Q: What does PBE+D3(BJ) give for a two-dimensional (2D) nanosheet of HfZr3Se8 [#164] (thickness of 2 layers)?
A: The electron affinity χ is 5.2 eV.

Task: estimate the DFT (LDA) result for MgCuZn2O4 [#6].
Answer: volume 11 Å³ per atom

Q: What does revPBE give for a sheet of TlH?
A: The electron affinity χ is 3.8 eV.

Task: estimate the DFT-HSE06 result for a Sb-for-Si substitution (site 2 of 3) in a sheet of Si3H (1-in-24 replacement) (remark: doubtful).
Answer: net μ_spin per cell 0.500 μB and largest on-site spin moment 0.010 μB

Q: What does PET-MAD-S 1.6 (machine-learned potential) give for Ta2VC3 [#71]?
A: The Hill shear modulus is 158.9 GPa, the isotropic Young's modulus in the Voigt–Reuss–Hill (VRH) scheme is 393.1 GPa, the highest zone-center phonon frequency of the computed cell is 646.0 cm^-1, the mixing enthalpy with respect to Fm-3m TaC and Fm-3m VC is 0.593 meV atom⁻¹, the isotropic Poisson ratio (VRH) is 0.237 and the polycrystalline longitudinal sound velocity is 6.224 km s⁻¹.

Q: What does DFT-PBEsol give for a neutral Ta vacancy in Ba2AlTaO6 [P4/mmm] (40-atom cell)?
A: The net μ_spin per cell is 5.001 μB and the largest on-site spin moment is 0.474 μB.

Task: estimate the DFT-PBE result for FeCoN [#31].
Answer: theoretical E_g 0.0 eV

Q: What does DFT-PBE give for MoGeO4 (010) [#65] (thickness t = 10.1 Å) (remark: not the ground state)?
A: The work function Φ is 5.1 eV.

Task: estimate the DFT-PBEsol result for ZrTa2C3 [#71].
Answer: mean bond length at the Zr site for 6-fold coordination 2.282 Å

Task: estimate the HSE06@PBE result for a (11-20) film of GaP (about 8 Å thick, with As for the outermost P).
Answer: VBM depth below vacuum 5.7 eV

Q: What does DFT-PBE give for As substituting for Si (site 4 of 4) in Si [P-1] (1 in 32)?
A: The theoretical energy gap between occupied and unoccupied states is 0.000 eV.

Task: estimate the DFT-PBE result for a two-dimensional (2D) nanosheet of TaS2 (remark: doubtful).
Answer: mean density of states in a window of roughly ±0.4 eV centred on E_F 0.606 states/eV per atom

Task: estimate the DFT-PBE result for Rh2SbSe8 [#2].
Answer: incompressibility 55 GPa

Task: estimate the PBE+D3(BJ) result for TiSnS2Se2 [P3m1].
Answer: lattice parameter a 3.585 Å and unit-cell parameter c 11.85 Å

Task: estimate the HSE06@PBE result for a two-dimensional (2D) nanosheet of InGaSe2 [#164] (1L).
Answer: theoretical E_g 2.4 eV

Task: estimate the PET-OMat-S (machine-learned potential) result for the (11-20) surface of AlTaCSi [R3m] (9.2 Å film).
Answer: γ_surf 1.7 J m⁻²